First-principles data

Q: What does ωB97X-D3(BJ) give for the gas-phase reaction Zr(N(CH3)2)4 + SiH3NHSiH3 → Zr(N(SiH3)2)(N(CH3)2)3 + HN(CH3)2 (second reactant: a molecular model of an imide bridge; surface modeled: silicon nitride)?
A: The entropy of activation at 298 K and 1 bar (singlet pathway, from separated reactants) is -218.8 J/(mol K) and the zero-point energy correction to the activation enthalpy from separated reactants (singlet pathway) is 0.6 kJ mol⁻¹.

Q: What does ωB97X-D3(BJ) give for the gas-phase protolysis Ir(MeCp)(chd) + HCOOH → Ir(HCOO)(chd) + MeCpH (MeCpH: 1-methylcyclopentadiene, chd: 1,3-cyclohexadiene)?
A: The entropy of activation at 298 K and 1 bar (singlet pathway, from separated reactants) is -170.6 J/(mol K) and the zero-point energy correction to the activation enthalpy from separated reactants (singlet pathway) is -12.4 kJ mol⁻¹.

Task: estimate the ωB97X-D3(BJ) result for the formation of [Rh(SiH2Cl)(acac)Cl] from [Rh(acac)] and SiH2Cl2 by gas-phase oxidative addition (acac: acetylacetonate) (remark: a ground state's spin is unsure).
Answer: Δ‡S at 298 K and 1 bar (triplet path, vs. separated reactants) -172.5 J/(mol K) and zero-point component of ΔH‡ for the S = 1 pathway vs. separated reactants 1.8 kJ mol⁻¹

Q: What does ωB97X-D3(BJ) give for the gas-phase protolysis Pt(CH3)2(cod) + N2H4 → Pt(NH2NH)(CH3)(cod) + CH4 (cod: 1,5-cyclooctadiene)?
A: The entropy of activation at 298 K and 1 bar (singlet pathway, from separated reactants) is -177.4 J/(mol K) and the zero-point energy correction to the activation enthalpy from separated reactants (singlet pathway) is -7.9 kJ mol⁻¹.

Q: What does ωB97X-D3(BJ) give for the gas-phase reaction Hf(CH3)2Cp2 + SiH3OH → Hf(OSiH3)(CH3)Cp2 + CH4 (second reactant: a molecular model of a lone silanol, in its smallest model; surface modeled: silica)?
A: The entropy of activation at 298 K and 1 bar (singlet pathway, from separated reactants) is -197.5 J/(mol K) and the zero-point energy correction to the activation enthalpy from separated reactants (singlet pathway) is 5.1 kJ mol⁻¹.

Task: estimate the ωB97X-D3(BJ) result for the gas-phase ligand exchange GeH4 + SiH2Cl2 → GeH3Cl + SiH3Cl.
Answer: entropy of activation at 298 K and 1 bar (singlet pathway, from separated reactants) -128.7 J/(mol K) and zero-point energy correction to the activation enthalpy from separated reactants (singlet pathway) 5.6 kJ mol⁻¹

Task: estimate the ωB97X-D3(BJ) result for the gas-phase reaction Mo(MeCp)(CO)(NO) + Si(OH)(NH2)3 → MoH(OSi(NH2)3)(MeCp)(CO)(NO) (second reactant: a molecular model of a silanol on nitride; surface modeled: silicon nitride).
Answer: entropy of activation at 298 K and 1 bar (singlet pathway, from separated reactants) -193.9 J/(mol K) and zero-point energy correction to the activation enthalpy from separated reactants (singlet pathway) -8.5 kJ mol⁻¹

Q: What does ωB97X-D3(BJ) give for the gas-phase reaction Si(OCH3)3(CH2CH2CH3) + SiH(OSiH3)3 → Si(OCH3)2(CH2CH2CH3)(Si(OSiH3)3) + CH3OH (second reactant: a molecular model of a hydride; surface modeled: silica)?
A: The entropy of activation at 298 K and 1 bar (singlet pathway, from separated reactants) is -220.7 J/(mol K) and the zero-point energy correction to the activation enthalpy from separated reactants (singlet pathway) is 1.7 kJ mol⁻¹.

Task: estimate the ωB97X-D3(BJ) result for the gas-phase abstraction Ru(EtCp)2 + H → Ru(cyclo[C(CH2CH2)CHCHCHCH])(EtCp) + H2.
Answer: ΔS‡ (298 K, 1 bar, doublet path, vs. separated reactants) -95.7 J/(mol K) and ZPVE term in the enthalpy barrier for the doublet channel with respect to infinitely separated reactants -6.5 kJ mol⁻¹

Task: estimate the ωB97X-D3(BJ) result for the gas-phase reaction Hf(CH3O)3Cp + Si(NH2)4 → Hf(NHSi(NH2)3)(CH3O)2Cp + CH3OH (second reactant: a molecular model of an amino group; surface modeled: silicon nitride) (remark: another of the model's groups binds in the highest saddle, which may lie too low).
Answer: entropy of activation at 298 K and 1 bar (singlet pathway, from separated reactants) -229.7 J/(mol K) and zero-point energy correction to the activation enthalpy from separated reactants (singlet pathway) 0.4 kJ mol⁻¹

Q: What does ωB97X-D3(BJ) give for the gas-phase abstraction SiH2Cl2 + O → SiHCl2 + OH?
A: The Δ‡S at 298 K and 1 bar (triplet path, vs. separated reactants) is -100.6 J/(mol K) and the zero-point component of ΔH‡ for the S = 1 pathway vs. separated reactants is -9.8 kJ mol⁻¹.

Q: What does ωB97X-D3(BJ) give for the gas-phase oxidative addition Rh(MeCp) + HI → RhH(MeCp)I?
A: The Δ‡S at 298 K and 1 bar (triplet path, vs. separated reactants) is -121.7 J/(mol K) and the zero-point component of ΔH‡ for the S = 1 pathway vs. separated reactants is 1.4 kJ mol⁻¹.